| crystal | space group | case | method | remark | result |
|---|---|---|---|---|---|
| InAlN2 | R3m | O substituting for N (next to 1 Al and 3 In), 1 in 14 | DFT (r2SCAN) | - | energy of substitution -2.03 eV |
| Sn3S2Se4 | - | freestanding sheet | PBE0@PBE | - | electron affinity 4.70 eV |
| CrWN2 | P-3m1 | - | DFT-PBEsol | - | V/N 9.0 Å³ per atom |
| Sn2PtS3Se3 | Cm | neutral Pt vacancy, supercell size: 36 atoms, reference: pure elements | rVV10 | doubtful: it relaxed to a cell whose proportions differ from the given one's by over 8% | E_f 4.11 eV |
| Sc2InN3 | Immm | substitutional C impurity at the N site (site 1 of 2), sublattice concentration 1/15 | DFT-PBEsol | - | a 3.231 Å; unit cell dimension b 4.567 Å; cell length c 9.558 Å; avg. dopant–NN distance (6 neighbors) 2.274 Å; ΔV/V (per-atom volumes) 0.756 % |
| beta-Ge3N4 | P63/m | (0001) surface, 7.7 Å film | DFT-PBEsol | - | ionisation energy 5.98 eV |
| MoGeSi | I4mm | neutral Ge vacancy, cell size N_atoms = 27 | DFT-PBEsol | - | mean radial shift ⟨Δr⟩ of the defect's first neighbours (negative if inward) -0.022 Å; maximum change in position of a host atom 0.185 Å |
| ordered Ge0.5Si0.5O2 (100) surface | Cmmm | 12.1 Å thick | DFT-PBEsol | - | surface energy per unit area 1.26 J/m2 |
| Ge7Si3 | P1 | neutral Ge vacancy (site 6 of 7), 30-atom cell | MS2 | doubtful | total magnetization of the cell 0.181 Bohr magnetons; maximum local spin moment 0.014 Bohr magnetons |
| TiW | P21/m | (100) surface, 10.9 Å film | DFT-PBE | - | surface energy per unit area 2.43 J/m2 |
| CdHgZnSe3 (11-20) surface | P3m1 | 4.3 Å thick | DFT-PBE | - | surface energy per unit area 0.15 J/m2 |
| ordered Hf0.25Zr0.25Ti0.5Ge0.5Si1.5 | C2 | - | DFT (LDA) | doubtful: it includes the strain energy of another functional's geometry | heat of formation -0.58 eV atom⁻¹ |